DFT results

When WV3C2N2 in No. 187 is calculated with PET-OMat-S (machine-learned potential), the K0 is 312 GPa.
We ran PET-OMat-S (machine-learned potential) on Hf3Co4Ge4 in Immm and found that its K0 is 168 GPa.
When RuFeP2 in No. 11 is calculated with PET-OMat-S (machine-learned potential), the K0 is 201 GPa.
When SrPbTeO6 in P312 is calculated with MACE-MPA-0 (machine-learned potential), the K0 is 79 GPa.
We ran PBEsol on FeMn2Si2 in No. 71 (keeping the FeTi2Si2 lattice) and found that its K0 is 82 GPa.
We ran PBEsol on SiGe in P63mc and found that its K0 is 81 GPa.
When Ar (fcc, Fm-3m) is measured, the bulk modulus is 2.7 GPa (low temperature). We ran PET-MAD-S 1.6+D3(BJ) (machine-learned potential) on hcp Ar in P63/mmc and found that its K0 is 3 GPa.
We ran PBEsol on CoRu2Cu in No. 123 and found that its K0 is 265 GPa.